According to PBEsol, ordered Na0.75Li0.25H [Pm-3m, cubic] (remark: doubtful: the cell and its end members may not have kept one structure) has an alloy formation enthalpy from the Fm-3m parent compounds NaH and LiH of 39.96 meV atom⁻¹.
At the vdW-DF-cx level, NaLi3H4 [Pm-3m] shows an alloy formation enthalpy from the Fm-3m parent compounds NaH and LiH of 53.28 meV atom⁻¹.